amorphous SiO2 with 4.1 OH per nm², carrying the product of O-H* + RuCp2 → O-Ru(C5H5)* + CpH, reaction Ru(C5H5)* + H2 → RuH* + CpH, 1.45 nm² slab cell, gas phase at 10 Pa
functional: transition-state theory on ωB97M-V//r2SCAN+rVV10
remark: not checked against measurements; a lower path may exist; a structure isn't fully relaxed; one patch of a glass that a learned potential made; the precursor's own reaction is doubtful; the product can fall back, so it assumes a further step that takes 1 s; the slab has a lower form
lg(r_net / s⁻¹) per site, competing pathways excluded, T = 150 °C: -16.0
lg(r_net / s⁻¹) per site, competing pathways excluded, T = 250 °C: -15.1
lg(r_net / s⁻¹) per site, competing pathways excluded, T = 350 °C: -14.5
lg(r_net / s⁻¹) per site, competing pathways excluded, T = 450 °C: -14.1

a-Al2O3 (7.2 OH/nm²), reaction O-H* + MoO2Cl2 → O-MoO2Cl* + HCl at a full inhibitor layer of acetylacetone (enol) (bound by Hacac + OH* → C5H7O2* + H2O; 3.6 per nm²), less one molecule per cell,, 1.11 nm² slab cell, gas phase at 10 Pa
functional: transition-state theory on r2SCAN+rVV10
remark: not checked against measurements; from a constrained structure, not a true saddle; one patch of a glass that a learned potential made; the slab has a lower form; the top may be a constrained point on the way into the layer; with estimated vibrations
lg(r_net / s⁻¹) per site, competing pathways excluded, T = 250 °C: 0.1
lg(r_net / s⁻¹) per site, competing pathways excluded, T = 400 °C: 0.0
lg(r_net / s⁻¹) per site, competing pathways excluded, T = 550 °C: 0.0

clean (110) surface of tungsten, reaction HfCp(OMe)3 → C8H13HfO3* + H* (by C-H scission; HfCp(OMe)3 = (cyclopentadienyl)trimethoxohafnium) at a full inhibitor layer of aniline (bound by aniline → C6H6N* + ½ H2; 2.0 per nm²), 1.48 nm² slab cell, gas phase at 10 Pa
functional: transition-state theory on optB88-vdW//r2SCAN+rVV10
remark: not checked against measurements; assumes that the H is carried off; with estimated vibrations
lg(r_net / s⁻¹) per site, competing pathways excluded, T = 150 °C: 0.3
lg(r_net / s⁻¹) per site, competing pathways excluded, T = 250 °C: -1.2
lg(r_net / s⁻¹) per site, competing pathways excluded, T = 350 °C: -2.2

TiN(100) (clean surface), reaction Ru(PhEt)(Et-chd) → Ru(PhEt)* + Et-chd* (Ru(PhEt)(Et-chd) = (1-ethyl-1,4-cyclohexadiene)(ethylbenzene)ruthenium) at a full inhibitor layer of aniline (bound by aniline → C6H6N* + ½ H2; 4.5 per nm²), 1.78 nm² slab cell, gas phase at 10 Pa
functional: transition-state theory on rev-vdW-DF2//r2SCAN+rVV10
remark: not checked against measurements; a structure isn't fully relaxed; a surface atom is drawn up, over an unknown barrier; from a constrained structure, not a true saddle; its electronic state is in doubt; the final products' energy is unknown; with estimated vibrations
lg(r_net / s⁻¹) per site, competing pathways excluded, T = 150 °C: -70.2
lg(r_net / s⁻¹) per site, competing pathways excluded, T = 250 °C: -57.0
lg(r_net / s⁻¹) per site, competing pathways excluded, T = 350 °C: -48.1

bare Mo(110), reaction MoO2(acac)2 → C10H13MoO6* + H* (by C-H scission; MoO2(acac)2 = bis(acetylacetonato)dioxomolybdenum) at a full inhibitor layer of aniline (bound by aniline → C6H6N* + ½ H2; 2.6 per nm²), less one molecule per cell,, 1.54 nm² cell, gas at 10 Pa
functional: transition-state theory on rev-vdW-DF2//r2SCAN+rVV10
remark: not checked against measurements; assumes that the H is carried off; its electronic state is in doubt; with estimated vibrations
lg(r_net / s⁻¹) per site, competing pathways excluded, T = 150 °C: 0.5
lg(r_net / s⁻¹) per site, competing pathways excluded, T = 250 °C: 2.9
lg(r_net / s⁻¹) per site, competing pathways excluded, T = 350 °C: 3.9

amorphous HfO2 with 6.7 OH per nm², reaction O-H* + SiMe3(NMe2) → O-SiMe3* + HNMe2 (SiMe3(NMe2) = (dimethylamino)trimethylsilane), 1.19 nm² cell, gas at 10 Pa
functional: transition-state theory on ωB97M-V//r2SCAN+rVV10
remark: r2SCAN+rVV10 missed its lab check on sticking probabilities; one patch of a glass that a learned potential made; other bonds change too
lg(r_net / s⁻¹) per site, competing pathways excluded, T = 150 °C: -1.0
lg(r_net / s⁻¹) per site, competing pathways excluded, T = 250 °C: -1.4
lg(r_net / s⁻¹) per site, competing pathways excluded, T = 350 °C: -1.8
lg(r_net / s⁻¹) per site, competing pathways excluded, T = 450 °C: -2.0

bare Cu(111), reaction CF3C2H4SH → C3H4F3S* + H* (by S-H scission), 0.88 nm² cell, gas at 10 Pa
functional: transition-state theory on rev-vdW-DF2//r2SCAN+rVV10
remark: this method missed its lab check on sticking probabilities; assumes that the H is carried off
lg(r_net / s⁻¹) per site, competing pathways excluded, T = 150 °C: 3.6
lg(r_net / s⁻¹) per site, competing pathways excluded, T = 250 °C: 2.8
lg(r_net / s⁻¹) per site, competing pathways excluded, T = 350 °C: 2.3
lg(r_net / s⁻¹) per site, competing pathways excluded, T = 450 °C: 2.0

amorphous Si3N4 with 4.3 NH2 and 4.3 NH per 100 Å² of surface, reaction imidazole → N2C3H3* + H* (by N-H scission, opening one of the surface's Si-N bonds), 1.16 nm² slab cell, gas phase at 10 Pa
functional: transition-state theory on ωB97M-V//r2SCAN+rVV10
remark: r2SCAN+rVV10 missed its lab check on sticking probabilities; its edge-sharing tetrahedra may be unusually reactive; one patch of a glass that a learned potential made; the product can fall back, so it assumes a further step that takes 1 s; the slab has a lower form
lg(r_net / s⁻¹) per site, competing pathways excluded, T = 150 °C: -4.5
lg(r_net / s⁻¹) per site, competing pathways excluded, T = 250 °C: -6.1
lg(r_net / s⁻¹) per site, competing pathways excluded, T = 350 °C: -7.2
lg(r_net / s⁻¹) per site, competing pathways excluded, T = 450 °C: -8.0

amorphous WO3 with 4.1 OH/nm² (model of the native oxide on W), reaction Hf(NMe2)4 → Hf(NMe2)3* + NMe2* (Hf(NMe2)4 = tetrakis(dimethylamido)hafnium), 1.46 nm² slab cell, gas phase at 10 Pa
functional: transition-state theory on r2SCAN+rVV10
remark: this method missed its lab check on sticking probabilities; a lower path may exist; one patch of a glass that a learned potential made; the product can fall back, so it assumes a further step that takes 1 s; with estimated vibrations
lg(r_net / s⁻¹) per site, competing pathways excluded, T = 150 °C: -1.0
lg(r_net / s⁻¹) per site, competing pathways excluded, T = 250 °C: -1.5
lg(r_net / s⁻¹) per site, competing pathways excluded, T = 350 °C: -4.1
lg(r_net / s⁻¹) per site, competing pathways excluded, T = 450 °C: -6.1

clean (0001) surface of cobalt, reaction Hf(NMe2)4 → Hf(NMe2)3* + NMe2* (Hf(NMe2)4 = tetrakis(dimethylamido)hafnium) at a full inhibitor layer of ethanol (bound by EtOH → C2H5O* + ½ H2; 5.4 per nm²), less one molecule per cell,, 1.47 nm² slab cell, gas phase at 10 Pa
functional: transition-state theory on r2SCAN+rVV10
remark: not checked against measurements; an unconfirmed saddle; the product can fall back, so it assumes a further step that takes 1 s; the reference layer relaxed to a lower form; with estimated vibrations
lg(r_net / s⁻¹) per site, competing pathways excluded, T = 150 °C: -32.9
lg(r_net / s⁻¹) per site, competing pathways excluded, T = 250 °C: -30.1
lg(r_net / s⁻¹) per site, competing pathways excluded, T = 350 °C: -28.2

bare Ru(0001), reaction HfCpCl3 → Hf(C5H5)Cl2* + Cl* (HfCpCl3 = trichloro(cyclopentadienyl)hafnium) at a full inhibitor layer of (dimethylamino)trimethylsilane (bound by SiMe3(NMe2) → SiC5H14N* + ½ H2; 1.9 per nm²), less one molecule per cell,, 1.57 nm² cell, gas at 10 Pa
functional: transition-state theory on r2SCAN+rVV10
remark: not checked against measurements; an unconfirmed saddle; the product can fall back, so it assumes a further step that takes 1 s; with estimated vibrations
lg(r_net / s⁻¹) per site, competing pathways excluded, T = 150 °C: 0.5
lg(r_net / s⁻¹) per site, competing pathways excluded, T = 250 °C: 0.5
lg(r_net / s⁻¹) per site, competing pathways excluded, T = 350 °C: 0.6

wurtzite-type CoO(0001) surface with a bridging OH coverage of 5.7 nm⁻² (model of the native oxide of Co), reaction C5H7O2* + H2O → Hacac + OH* at a full inhibitor layer of acetylacetone (enol) (bound by Hacac + OH* → C5H7O2* + H2O; 2.8 per nm²), 1.40 nm² slab cell, gas phase at 10 Pa
functional: transition-state theory on r2SCAN+rVV10
remark: this method missed its lab check on layers' densities and losses; a higher saddle may lie on the way; a lower path may exist; includes a rearrangement of the surface; the saddle may be that of another motion
lg(r_net / s⁻¹) per site, competing pathways excluded, T = 150 °C: -7.4
lg(r_net / s⁻¹) per site, competing pathways excluded, T = 250 °C: -5.0
lg(r_net / s⁻¹) per site, competing pathways excluded, T = 350 °C: -3.9
lg(r_net / s⁻¹) per site, competing pathways excluded, T = 450 °C: -3.1

Cu2O(100) with 5.6 bridging OH per nm² (a model of copper's native oxide), reaction O-H* + MoCp2H2 → O-MoH(C5H5)2* + H2 (MoCp2H2 = bis(cyclopentadienyl)dihydridomolybdenum), 1.43 nm² cell, gas at 10 Pa
functional: transition-state theory on optB88-vdW//r2SCAN+rVV10
remark: r2SCAN+rVV10 missed its lab check on sticking probabilities; a higher saddle may lie on the way; an unconfirmed saddle; with estimated vibrations
lg(r_net / s⁻¹) per site, competing pathways excluded, T = 150 °C: -14.0
lg(r_net / s⁻¹) per site, competing pathways excluded, T = 250 °C: -11.5
lg(r_net / s⁻¹) per site, competing pathways excluded, T = 350 °C: -9.8
lg(r_net / s⁻¹) per site, competing pathways excluded, T = 450 °C: -8.5

clean (111) surface of platinum, reaction Hf(NMe2)4 → C8H23HfN4* + H* (by C-H scission; Hf(NMe2)4 = tetrakis(dimethylamido)hafnium) at a full inhibitor layer of butanethiol (bound by BuSH → C4H9S* + ½ H2; 5.4 per nm²), 1.67 nm² slab cell, gas phase at 10 Pa
functional: transition-state theory on r2SCAN+rVV10
remark: not checked against measurements; a higher saddle may lie on the way; a product has no bond to the surface, and might desorb; a surface atom is drawn up, over an unknown barrier; an unconfirmed saddle; assumes that the H is carried off; with estimated vibrations
lg(r_net / s⁻¹) per site, competing pathways excluded, T = 150 °C: -28.1
lg(r_net / s⁻¹) per site, competing pathways excluded, T = 250 °C: -23.9
lg(r_net / s⁻¹) per site, competing pathways excluded, T = 350 °C: -21.0

bare NiSi(010) surface, indexed in Pnma with b as the shortest axis, reaction SiMe3(NMe2) → SiMe3* + NMe2* (SiMe3(NMe2) = (dimethylamino)trimethylsilane), 1.13 nm² slab cell, gas phase at 10 Pa
functional: transition-state theory on rev-vdW-DF2//r2SCAN+rVV10
remark: this method missed its lab check on sticking probabilities; the product can fall back, so it assumes a further step that takes 1 s; the slab has a lower form
lg(r_net / s⁻¹) per site, competing pathways excluded, T = 150 °C: -1.2
lg(r_net / s⁻¹) per site, competing pathways excluded, T = 250 °C: -3.8
lg(r_net / s⁻¹) per site, competing pathways excluded, T = 350 °C: -5.6
lg(r_net / s⁻¹) per site, competing pathways excluded, T = 450 °C: -6.9

clean (001) surface of C54-type TiSi2, reaction Mo(CO)6 → Mo(CO)5* + CO* (with further changes of bonds), 1.57 nm² slab cell, gas phase at 10 Pa
functional: transition-state theory on rev-vdW-DF2//r2SCAN+rVV10
remark: this method missed its lab check on sticking probabilities; includes a rearrangement of the surface; other bonds change too; the adsorbed molecule has a nearly broken bond; the product can fall back, so it assumes a further step that takes 1 s; the slab has a lower form
lg(r_net / s⁻¹) per site, competing pathways excluded, T = 150 °C: 3.3
lg(r_net / s⁻¹) per site, competing pathways excluded, T = 250 °C: 2.5
lg(r_net / s⁻¹) per site, competing pathways excluded, T = 350 °C: 1.9
lg(r_net / s⁻¹) per site, competing pathways excluded, T = 450 °C: 1.5

hydroxylated monoclinic ZrO2(-111) with 4.5 bridging OH nm⁻², reaction MoCl5 → MoCl4* + Cl* at a full inhibitor layer of (dimethylamino)trimethylsilane (bound by SiMe3(NMe2) + H* → SiC3H9* + C2H7N; 3.0 per nm²), less one molecule per cell,, 1.33 nm² slab cell, gas phase at 10 Pa
functional: transition-state theory on rev-vdW-DF2//r2SCAN+rVV10
remark: not checked against measurements; other bonds change too; the product can fall back, so it assumes a further step that takes 1 s; with estimated vibrations
lg(r_net / s⁻¹) per site, competing pathways excluded, T = 250 °C: -1.0
lg(r_net / s⁻¹) per site, competing pathways excluded, T = 400 °C: -2.8
lg(r_net / s⁻¹) per site, competing pathways excluded, T = 550 °C: -4.8